Computed values

formula	symmetry	functional	result
Os3MnLa5O16	P-1, #2	r²SCAN+U	electron effective mass for density of states calculations 2.8 m_e; effective conduction band density of states (300 K) 1.2e+20 cm⁻³; ΔE to next CB (same spin) 0.01 eV; effective mass (holes) 9.0 m_e; valence-band density-of-states effective mass 6.6 m_e; effective density of states for holes at room temperature 4.3e+20 cm⁻³
RhLaGeSi	P21/m, #11	r²SCAN	average volume per atom 19.8 Å^3/atom
CoMn5	P4/mmm, #123	r²SCAN	interband imaginary permittivity ε″ at 3 eV 16; interband imaginary permittivity ε″ at 5 eV 9.0
SnLaBa	I4/mmm, #139	r²SCAN	interband imaginary permittivity ε″ at 0.5 eV 26; interband imaginary permittivity ε″ at 0.75 eV 15; interband imaginary permittivity ε″ at 1 eV 21; interband imaginary permittivity ε″ at 1.25 eV 20; interband imaginary permittivity ε″ at 1.5 eV 15; interband imaginary permittivity ε″ at 2 eV 13
Zn8AgSc3	R3m, #160	r²SCAN	plasma energy ħω_p 3.17 eV; root-mean-square Fermi velocity 3.65 ×10⁵ m/s; figure of merit ρ0λ 19.0 ×10⁻¹⁶ Ω m²; minimum unscreened plasma frequency 2.75 eV; largest intraband plasma frequency 3.37 eV; ρλ product along the best axis 16.6 ×10⁻¹⁶ Ω m²
Zn8Ta	I4/mmm, #139	r²SCAN	⟨q_Bader⟩(Ta) 0.74 e; ⟨q_Bader⟩(Zn) -0.09 e
CaAg2CrF8	P2/m	r²SCAN+U shifted to the HSE06 gap	refractive index n along [010] at λ = 589 nm 0.73; n (λ = 589 nm, E at 47° to c) 1.29; real part of the refractive index at 589 nm with the electric field 42° off the a axis 1.59
Ga7Cu5La	Imm2, #44	r²SCAN	CIELAB lightness L* 87; a* (CIELAB colour) -2; b* 4; chroma (C*ab) 4
Ca2Ru2O7	Fd-3m	r²SCAN	largest spin magnetic moment in an atom-centered sphere 1.37 Bohr magnetons; E(best non-AM order) − E(best AM order) -7.5 meV per magnetic atom
FeNi5	C2/m	r²SCAN	elastic stiffness C46 17.7 GPa
AsO2	Pc	r²SCAN+rVV10	Bader volume averaged over As sites 11.9 Å³; Bader volume averaged over O sites 14.8 Å³
AuZrGe2	P4/nmm, #129	r²SCAN	formation energy -0.43 eV per atom